First-principles data

Within r2SCAN, a dilute Y solute in ScRh6P4 in P-6 (remark: it replaces Sc) is found to have a solution energy at the solubility limit of 0.02 eV and a solute relaxation volume of 2.8 Å³ per solute atom.
In experiments on Bi (R-3m), the work function is 4.4 eV (average of many determinations). The (110) facet of bismuth (Bi) in C2/m (Bi termination above Bi) was studied in r2SCAN+rVV10, where its electron work function equals 4.13 eV.